DFT results

WC predicts that Ag₆Li₃Zn₅ (space group Amm2, no. 38) has a DOS within ~0.4 eV of E_F of 0.287 states/eV per atom.

r2SCAN gives a Ge(Sn) center in CaIn₂Pd₄Sn (space group R-3m, no. 166) (dopant: Ge, 25%) a DOS within ~0.4 eV of E_F of 0.342 states/eV per atom.

r2SCAN+rVV10 gives Ni₄Ti₃ (space group R-3, no. 148) a DOS within ~0.4 eV of E_F of 0.772 states/eV per atom.

r2SCAN predicts that a v(Ge)⁰ center in GeScZn₂ (space group P4/mmm, no. 123) (32-atom supercell) has a DOS within ~0.4 eV of E_F of 0.361 states/eV per atom.

HSE06 gives an Irᵢ⁰ center in Ba₂IrRh₃Sn₄ (space group P-4m2, no. 115) (30-atom supercell) a DOS within ~0.4 eV of E_F of 0.446 states/eV per atom.

mBEEF predicts that an In(Ga)⁰ center in GaIn₃La₃ (space group P-1, no. 2) (28-atom supercell) has a DOS within ~0.4 eV of E_F of 0.810 states/eV per atom.

r2SCAN+rVV10 gives Al₇CuNiPt₃ (space group Amm2, no. 38) a DOS within ~0.4 eV of E_F of 0.349 states/eV per atom.

PBEsol predicts that ordered VMo₀.₅W₀.₅Pd₄ (space group I4/mmm, no. 139) has a DOS within ~0.4 eV of E_F of 0.860 states/eV per atom and a ΔE_mix vs. P4/mmm VWPd₄ and P4/mmm VMoPd₄ of -1.749 meV atom⁻¹.

r2SCAN-L gives C₃N₃Si₂Ti₈ (space group P-3m1, no. 164) a DOS within ~0.4 eV of E_F of 0.335 states/eV per atom.

r2SCAN gives HfO₁₂W₄ (space group I4/mmm, no. 139) a DOS within ~0.4 eV of E_F of 0.288 states/eV per atom.

EV93 predicts that an In(Bi) center in AsBiZr₂ (space group P6₃/mmc, no. 194) (1 in every 8 substituted) has a DOS within ~0.4 eV of E_F of 0.469 states/eV per atom.

HSE06 gives N₂SiTi₄ (space group Cmcm, no. 63) a DOS within ~0.4 eV of E_F of 0.385 states/eV per atom.

HSE06 predicts that Sc₃Se₂Si (space group C2/c, no. 15) has a DOS within ~0.4 eV of E_F of 0.261 states/eV per atom.

AM05 gives Na substituting for Ti in D019 Ti3In (space group P63/mmc) (16.7% Na) a DOS within ~0.4 eV of E_F of 1.347 states/eV per atom.

HSE06 gives a Pd(In)⁰ center (next to 1 Al, 5 In and 8 Pd) in ordered PdIn₀.₇₅Al₀.₂₅ (space group P4/mmm, no. 123) (32-atom supercell) a DOS within ~0.4 eV of E_F of 0.282 states/eV per atom.

PBEsol predicts that Nb₂TaW₁₃ (space group Amm2, no. 38) has a DOS within ~0.4 eV of E_F of 0.421 states/eV per atom and a ΔE_mix vs. Amm2 Ta₃W₁₃ and Amm2 Nb₃W₁₃ of 1.294 meV atom⁻¹.

optB88-vdW predicts that a Co(Pt) center (4-fold site) in Ba₂CuGe₄Pt₃ (space group C222, no. 21) (1 in every 9 substituted) has a DOS within ~0.4 eV of E_F of 0.548 states/eV per atom.

r2SCAN predicts that a Zn(Cu)⁰ center (site 2 of 6) in ordered Mg₀.₇₅Zn₀.₂₅Cu₂ (space group Cm, no. 8) (36-atom supercell) has a DOS within ~0.4 eV of E_F of 0.360 states/eV per atom.

vdW-DF3-opt2 predicts that a Re(Ti) center in A15 IrTi₃ (space group Pm-3n, no. 223) (1 in every 24 substituted) has a DOS within ~0.4 eV of E_F of 1.263 states/eV per atom.

PBEsol predicts that Cu₃MnPd₄ (space group P4/mmm, no. 123) (remark: not the ground state) has a DOS within ~0.4 eV of E_F of 0.498 states/eV per atom, an electron spin polarization in an energy window around E_F of 13.28 % and a maximum spin magnetic moment on a single atom of 3.873 μB.

r2SCAN+SOC gives an In(Sn) center (site 3 of 5) in Ge₉Sn₅ (space group Imm2, no. 44) (1 in every 10 substituted) a DOS within ~0.4 eV of E_F of 0.142 states/eV per atom.

HSE06 gives an Al(Ge) center in GeS₂Sc₄ (space group P2₁/m, no. 11) (1 in every 4 substituted) a DOS within ~0.4 eV of E_F of 0.465 states/eV per atom.

HSE06 gives an As(Ge) center (site 1 of 2) in ordered Y₄Ge₂.₅Sn₀.₅ (space group I-4, no. 82) (1 in every 10 substituted) a DOS within ~0.4 eV of E_F of 0.476 states/eV per atom.

PBEsol gives a W(Cr) center in CrO₄Sc (space group I4₁/amd, no. 141) (1 in every 6 substituted) a DOS within ~0.4 eV of E_F of 0.339 states/eV per atom, an electron spin polarization in an energy window around E_F of 92.70 %, a total spin magnetic moment of the cell of 5.998 μB and a maximum spin magnetic moment on a single atom of 1.037 μB.